Calculated properties

Within harmonic transition-state theory on rev-vdW-DF2, the dissociation of adsorbed Al(CH3)3 into adsorbed Al(CH3)2 and adsorbed CH3 on Rh(211) bearing 1.7 acetylacetonate ligands per nm² (1.78 nm² cell, acac: acetylacetonate) (remark: this method missed its lab check on clean surfaces' barriers; any barrier to entering the layer is left out; only an estimate, as no saddle converged; may be too fast, as any rise to the separated fragments isn't counted) is found to have a log10 of the reaction probability per collision from the gas (300 °C, if the layer doesn't block it) of 0.0.
SiHCl3* → SiHCl2* + Cl* on the Ni-terminated (100) surface of δ-Ni2Si (b < a < c setting) with 5.7 CO/nm² preadsorbed (lateral cell area: 1.05 nm²) was studied in harmonic transition-state theory on r2SCAN+rVV10//rev-vdW-DF2 (remark: the same calculation in rev-vdW-DF2 missed its lab check on clean surfaces' barriers; the saddle has no imaginary mode on a rigid slab; the layer rearranges into a higher form than its reference, and a lower one may exist; the barrier may be too low, as DFT didn't follow the whole path), where its log10 of the reaction probability per collision from the gas (300 °C, if the layer doesn't block it) equals -1.9.
the reaction IrCp(CO)2* → Ir(cyclo[CCHCHCHCH])(CO)2* + H* on Ir(111) precovered with 1.9 (Cp) per nm² (lateral cell area: 1.61 nm²) was studied in harmonic transition-state theory on rev-vdW-DF2 (remark: this method missed its lab check on clean surfaces' barriers; the layer has a lower arrangement that the search missed; may be too fast, as any rise to the separated fragments isn't counted), where its log10 of the reaction probability per collision from the gas (300 °C, if the layer doesn't block it) equals 0.0.
HCOOH* → CHOH* + O* on Ru(0001) precovered with 1.3 dmpd nm⁻² (1.59 nm² cell, dmpd: 2,4-dimethylpentadienyl) was studied in harmonic transition-state theory on optB88-vdW//rev-vdW-DF2 (remark: the same calculation in rev-vdW-DF2 missed its lab check on clean surfaces' barriers; any barrier to entering the layer is left out), where its log10 of the reaction probability per collision from the gas (300 °C, if the layer doesn't block it) equals -2.6.
the reaction Sc(MeCp)3* → Sc(MeCp)2* + (MeCp)* on Al/Sc-terminated Al3Sc(111) precovered with 3.4 C2H5 per nm² (lateral cell area: 2.03 nm²) was studied in harmonic transition-state theory on rev-vdW-DF2 (remark: this method missed its lab check on clean surfaces' barriers; the barrier may be too high, as the path starts above the reactants' lowest state; only an estimate, as no saddle converged; may be too fast, as any rise to the separated fragments isn't counted), where its log10 of the reaction probability per collision from the gas (300 °C, if the layer doesn't block it) equals -12.2.
Within harmonic transition-state theory on optB88-vdW//rev-vdW-DF2, the step 1,3-cyclohexadiene* → cyclo[CH2CHCHCHCHCH]* + H* on Mo(110) bearing a precoverage of 10.7 O atoms per nm² (1.12 nm² cell, chd: 1,3-cyclohexadiene) (remark: the same calculation in rev-vdW-DF2 missed its lab check on clean surfaces' barriers; the layer has a lower arrangement that the search missed; the layer rearranges into a higher form than its reference, and a lower one may exist; any barrier to entering the layer is left out; may be too fast, as any rise to the separated fragments isn't counted) is found to have a log10 of the reaction probability per collision from the gas (300 °C, if the layer doesn't block it) of 0.0.
the reaction Ru(acac)2(CO)2* → Ru(acac)2(CO)* + CO* on Al-terminated RuAl(100) precovered with 2.5 CH3 per nm² (1.61 nm² cell, acac: acetylacetonate) was studied in harmonic transition-state theory on r2SCAN+rVV10//rev-vdW-DF2 (remark: the same calculation in rev-vdW-DF2 missed its lab check on clean surfaces' barriers; any barrier to entering the layer is left out; may be too fast, as any rise to the separated fragments isn't counted), where its log10 of the reaction probability per collision from the gas (300 °C, if the layer doesn't block it) equals 0.0.
the reaction Al(CH3CH(CH2)CH3)3* → Al(CH3CH(CH2)CH3)2* + CH3CH(CH2)CH3* on Al-terminated θ-CuAl2(001) precovered with 7.1 Cl per nm² (lateral cell area: 1.83 nm²) was studied in harmonic transition-state theory on r2SCAN+rVV10//rev-vdW-DF2 (remark: the same calculation in rev-vdW-DF2 missed its lab check on clean surfaces' barriers; the surface itself rearranges; the layer rearranges into a higher form than its reference, and a lower one may exist; any barrier to entering the layer is left out; may be too fast, as any rise to the separated fragments isn't counted), where its log10 of the reaction probability per collision from the gas (300 °C, if the layer doesn't block it) equals -10.4.